First-principles data

| Crystal | System | Functional | Remark | Result |
|---|---|---|---|---|
| Si(001)(2×1)-Cl | band of the Ge-Cl stretch of Cl bonded to Ge (one mode per cell) at the reacting site before the step H(g) + Cl* → HCl(g) (at a surface Ge atom next to Ge), 2.4 nm² per periodic cell | DFT (PBEsol) | not checked against measurements; rough, from few k-points | total in-plane IR intensity per cell (both components added) 21 km/mol |
| Q³ α-cristobalite SiO2(101) surface (4.9 SiOH nm⁻²) | band of the rock of CH3 bonded to N (the 2nd highest in wavenumber of 4 such; one mode per cell) at the reacting site after the step O-H* + SiMe2(NMe2)2 → O-SiMe2(NMe2)* + HNMe2, 1.6 nm² per periodic cell | r²SCAN+rVV10 | not checked against measurements; the product may have lower forms | IR intensity per cell with the field normal to the surface 5.1 km/mol |